Computed values

* Hg2CrTa2Se6 in C2/m: r²SCAN+rVV10 nearest neighbours (Cr–Se) 2.53 Å, nearest neighbours (Ta–Se) 2.58 Å, nearest neighbours (Hg–Hg) 3.38 Å
* La$_2$SnGe$_2$ in P4/mbm: r2SCAN nearest neighbours (Ge–Ge) 2.53 Å, nearest neighbours (Sn–Ge) 3.09 Å, nearest neighbours (La–Ge) 3.15 Å
* MgNi$_3$As$_2$ in C2/m: r2SCAN nearest neighbours (Ni–As) 2.25 Å, nearest neighbours (Mg–Ni) 2.78 Å, nearest neighbours (Mg–As) 2.79 Å
* Mg$_2$Ni$_3$Ga in R$\bar{3}$m: r2SCAN nearest neighbours (Ni–Ga) 2.38 Å, nearest neighbours (Mg–Ni) 2.79 Å